revTPSS predicts that Al3GaO6 [#155] (remark: doubtful: it includes the strain energy of another functional's geometry) has an energy relative to the R3 order of 7.656 meV/atom.